DFT results

crystal, case, theory, remark, result
decomposition of chemisorbed or physisorbed CH3CC to surface-bound CH2CC and H on Al/Ni-terminated NiAl(110), -, RPBE//rev-vdW-DF2, -, "ETS − EIS, with the adsorbed reactant as initial state 1.53 eV"
ZrO2 in the tetragonal P42/nmc phase with 3.12% anion-site N substitution and compensating vacancies on 1.56% of the O sites, "epitaxially constrained to the polar phase's -2% biaxially strained (111) plane, in its own most stable orientation, Zr32O61N2 cell", r²SCAN+rVV10, not checked against measurements, one third of the trace of the optical dielectric tensor 5.20
the bcc Mo(110) / 7.1 O atoms per nm² / bcc W(110) junction, "listed from the bottom up, strained by up to 0.3%, close-packed rows parallel", PBEsol, the same calculation in r2SCAN missed its lab check; an idealized interface; the parted faces rebuild, work of separation for the easiest cleavage plane 3.38 J/m^2
"AlN(0001), with NH2 on three in four of the top Al atoms and NH3 on the rest", "reaction N-H* + Ru(chd)(CO)3 → N-Ru(CO)3(chd·H)* (with further changes of bonds; Ru(chd)(CO)3 = tricarbonyl(1,3-cyclohexadiene)ruthenium), 1.00 nm² cell, gas at 10 Pa", transition-state theory on rev-vdW-DF2//r²SCAN+rVV10, this method missed its lab check on sticking probabilities; the polar slab has an unscreened field; with estimated vibrations, log10(k/s⁻¹) from the adsorbed state at 250 °C -10.9
amorphous SiO2 with 4.1 OH per nm², "reaction O-[C4H12NSi]* + AlMe2(OiPr) → O-AlMe(OiPr)* + [C4H12NSi]Me (AlMe2(OiPr) = isopropoxodimethylaluminium) at a full inhibitor layer of bis(dimethylamino)dimethylsilane (bound by SiMe2(NMe2)2 + H* → SiC4H12N* + C2H7N; 2.1 per nm²), less one molecule per cell,, 1.45 nm² cell, gas at 10 Pa", transition-state theory on HSE06-D3(BJ)//r²SCAN+rVV10, not checked against measurements; one patch of a glass that a learned potential made; the reference layer relaxed to a lower form; the slab has a lower form; with estimated vibrations, log10(k/s⁻¹) from the adsorbed state at 250 °C -9.4
transition state of carbon in-diffusion at the Ni–Si-terminated NiSi(111) surface, "axes b < a < c, 1.3 C atoms/nm², between its most stable site up to 2.15 Å deep and that 2.15 to 4.3 Å deep", rev-vdW-DF2, -, maximum host-atom displacement Δr_max 1.10 Å; E_strain(host) 1.71 eV
gas-phase dissociative ionization e⁻ + In(NEtMe)2 → In(NEtMe)⁺ + NEtMe + 2 e⁻, -, r²SCAN-D4//ωB97X-D3(BJ), not checked against measurements, 0 K thermochemical threshold energy 7.40 eV
native copper oxide modeled as Cu2O(100) with 5.6 bridging OH nm⁻², "reaction Ru(EtCp)2 → C14H17Ru* + H* (by C-H scission, and then H2O leaves to the gas; Ru(EtCp)2 = bis(ethylcyclopentadienyl)ruthenium) at a full inhibitor layer of acetic acid (bound by AcOH + OH* → C2H3O2* + H2O; 5.6 per nm²), less one molecule per cell,, 1.43 nm² periodic slab, gas held at 10 Pa", transition-state theory on HSE06-D3(BJ)//r²SCAN+rVV10, not checked against measurements; with estimated vibrations, "Arrhenius Ea of the reaction from the adsorbed state at 250 °C 2.06 eV; log10(k/s⁻¹) from the adsorbed state at 250 °C -7.0; decadic logarithm of the reverse reaction rate constant, k in s⁻¹, at 250 °C 5.2; kB T² d ln k_des/dT for the gaseous product at 250 °C 0.85 eV; log10 of the desorption rate constant of the gaseous product in s⁻¹ at 250 °C 8.3; log10 of the reaction probability per surface collision at 250 °C -18.7"
clean gold (111) surface, "ordered monolayer of the thiol C7H8S (R-SH → RS* + ½ H2, R = benzyl), molecules packed at 3.92 per nm², 2 to a cell", r²SCAN+rVV10 on rev-vdW-DF2 geometries, not checked against measurements; without the herringbone reconstruction, φ (uncoated substrate) 5.30 eV
clean Si(001)-(2×1) surface with rebonded SB step edges, "reaction SiH2(g) → SiH2* (addition to dangling bonds; the Si atom bridges the two sites) at the two atoms of the upper terrace's last dimer (bare Si and bare Si), lateral cell area of 4.73 nm²", r²SCAN+rVV10, "a structure isn't fully relaxed; the steps were kept buckled, though a level form with spins is lower in some methods", change in zero-point energy from the separated reactants to the product 0.16 eV
decomposition of chemisorbed or physisorbed CH3CH(CH3)NCHCHNC(CH3)CH3 to surface-bound CH3CH(CH3)NCHCHNC(CH2)CH3 and H on Al/Co-terminated CoAl(110), -, rev-vdW-DF2, the program warned about an electronic state, "dTS(C-H), breaking bond 1.53 Å; absolute value of the transition-state imaginary frequency, frozen slab 868 cm-1; q_ads(TS), net Bader charge -1.55 e; ZPE difference between transition state and initial state -0.19 eV"
"GaN(0001), with three F for every four top Ga atoms", "top Ga atom (originally bonded to 3 N and 3 F) carrying 1 CH3 (the surface has 1 F fewer), A = 1.40 nm² per surface cell", r²SCAN+rVV10, the polar slab has an unscreened field, atoms-in-molecules (AIM) Bader charge of Ga 1.52 e; total Bader charge of the ligands -0.31 e; displacement of the Ga atom away from the surface 0.11 Å; smallest bond length linking the gallium atom to the surface 2.00 Å; number of remaining Ga–surface bonds 3